compound, symmetry, system, expt., theory, remark, result
NbWSe₄, "P-6m2, no. 187", -, -, rev-vdW-DF2, -, ΔE_f -0.70 eV/atom
CoAl, R-3m, spins alternating (0001) planes, "Co0.4989Al0.4989 (alloy, B2, Pm-3m): density 6000 kg/m³ (polycrystal)", GGA-PBEsol, -, lattice constant a 2.680 Å; c-axis length 11.53 Å; ρ 5.970 g/cm³; nearest-neighbor distance averaged over all atoms 2.467 Å
1T-NiTe2, P-3m1, -, -, GGA-PBE, -, average DOS within approximately ±0.2 eV of the Fermi level 0.527 states/eV per atom; average v_F 6.059 10⁵ m/s
Fe₂Mn, "C2/m, no. 12", -, -, GGA-PBEsol, doubtful, average DOS within approximately ±0.4 eV of the Fermi level 1.165 states/eV per atom; largest atomic spin magnetic moment 1.397 μ_B
silica (SiO₂), "P6₂22, no. 180", -, "SiO2 (amorphous): electron mass 0.5 m_e (film, tunnelling effective mass, thermally grown thin oxide, Fowler-Nordheim tunnelling)", GGA-PBE, -, electron effective mass m* 0.51 m₀
Ga₂PdAu, "Fm-3m, no. 225", -, -, MS2, -, average DOS within approximately ±0.2 eV of the Fermi level 0.289 states/eV per atom; average v_F 9.536 10⁵ m/s
Cu₃ZrO₄, "P2/m, no. 10", at 1.5 GPa, -, GGA-PBEsol, -, total magnetic moment per atom 0.11 μ_B/atom
wurtzite cadmium sulfide, -, -, band gap 2.41 eV, GW (G0W0 from PBE), -, calculated smallest direct gap 1.873 eV